Simulation summary

the reaction Pt(CH3)* → Pt(CH2)* + H* on Pt(111) by harmonic transition-state theory on r2SCAN+rVV10//rev-vdW-DF2 (remark: the same calculation in rev-vdW-DF2 missed its lab check on barriers; the barrier may be too low, as DFT didn't follow the whole path) -> log10 of the forward rate constant in s⁻¹ at 200 °C 4.8, log10 of the forward rate constant in s⁻¹ at 300 °C 6.0, log10 of the forward rate constant in s⁻¹ at 400 °C 7.0, log₁₀(k_−1/s⁻¹), reverse step, per site with θ = 1 for each reacting adsorbate, T = 300 °C 5.4
gaseous ZnCl(acac), name: (acetylacetonato)chlorozinc by G0W0@ωB97X-D3(BJ)//ωB97X-D3(BJ) (remark: not checked against measurements) -> binding energy of occupied level 8, counted from the highest, with levels of like energy grouped 13.6 eV, binding energy of occupied level 9, counted from the highest, with levels of like energy grouped 14.1 eV, binding energy of occupied level 10, counted from the highest, with levels of like energy grouped 14.6 eV, binding energy of occupied level 11, counted from the highest, with levels of like energy grouped 14.8 eV, binding energy of occupied level 12, counted from the highest, with levels of like energy grouped 15.2 eV, binding energy of occupied level 13, counted from the highest, with levels of like energy grouped 15.4 eV
hydroxylated α-cristobalite SiO₂(101) (single silanols, 4.9 OH/nm²), Ir atom (in C6H8Ir; bonded to 4 C, and to O of the surface) of the adsorbed product of the step O-H* + Ir(MeCp)(chd) → O-Ir(chd)* + MeCpH (chd = 1,3-cyclohexadiene), surface coverage 0.61 nm⁻² by HSE06 ΔSCF on r2SCAN+rVV10 geometries (remark: not checked against measurements; the product may have lower forms; less sure for a transition metal in a compound) -> core-level Ir 4f7/2 binding-energy shift (relative to Ir bonded to 9 C in gaseous Ir(MeCp)(chd)) 0.58 eV
first transition state in the aqueous cleavage of the Ti-N bond of TiF3-NHTi(OH)3 (a cluster model of the oxidised surface of a nitride of Ti) by HO2⁻ (keeping its O-O bond), 3 further explicit waters, etchant at 1 mol/L, a path on which the metal first binds the new group; at this point: Ti-O forms by B3LYP-D4/C-PCM -> Ti-N bond distance (bond to the leaving group) 2.112 angstrom, imag. freq. (abs. value) 93 cm-1, titanium–oxygen separation along the forming bond 3.083 angstrom, angle between the forming bond and the leaving-group bond 94 deg
the aqueous oxidation of the Si-Si bond of SiH(SiH3)(OH)-SiH3 (a cluster model of silicon) by H2SO5, 3 further explicit waters, etchant at 1 mol/L, its parts already together, multistep oxidation by ωB97M-V/C-PCM//B3LYP-D4 (remark: this method missed its lab check) -> G_rel of the reactant complex (RC) at 25 °C, with the infinitely separated reactants set to zero 16.5 kJ/mol, ΔG‡(TS1) vs. separated reactants (Si–O formation + H transfer, 25 °C) 65.5 kJ/mol, relative Gibbs energy of the intermediate adduct (25 °C, separated reactants taken as zero) 42.2 kJ/mol, ΔG(separated reactants → product complex) at 25 °C -521.7 kJ/mol
bilayer of α-In2Se3-type Al2Te3 (fourfold side down) on α-In2Se3-type Al2Te3 (fourfold side up) in AcBbA BaAcB stacking, stacking listed bottom to top, anions in uppercase by r2SCAN+rVV10 (remark: not checked against measurements) -> calculated band-gap energy 1.04 eV
monoclinic HfO₂ [P2₁/c, monoclinic], complex formed by oxygen-site fluorine and hafnium-site niobium (F_O–Nb_Hf), charge 0, spin 1, on the O site with 3 Hf at a mean 2.08 Å, about C1 symmetry, nucleus: O with 3 Hf at 2.13 to 2.21 Å and 1 Nb at 2.20 Å, 2.2 Å from the atom with the most spin by DD-PBE0 on HSE06 geometries -> isotropic ¹⁷O HFCC 1.21 MHz, electron–nuclear dipolar coupling constant T for ¹⁷O (A∥ = A_iso + 2T) -1.82 MHz, ¹⁷O quadrupole coupling constant -0.76 MHz, site spin magnetisation (Voronoi-cell integration) 0.066 electrons
clean W(110) surface, surface W atom (bonded to 10 W, and to O of the adsorbate; 0.1 Å above the adsorbate-free surface's top heavy atom; one of 2 alike) beside intact adsorbed W(CO)6, surface coverage 0.88 nm⁻² by r2SCAN ΔSCF on r2SCAN+rVV10 geometries (remark: its lab check passed, but had no case like this; partly dissociated, with a bond stretched by over 18%; at best metastable, as a reacted form is lower) -> W 4f7/2 BE (vs. E_F, one-point calibration to experiment) 31.38 eV, W 4f7/2 core-level shift with respect to the substrate line -0.02 eV, W 4f7/2 BE shift from the substrate line (initial-state part only) 0.18 eV, final-state contribution to the W 4f7/2 core-level shift relative to the substrate peak -0.20 eV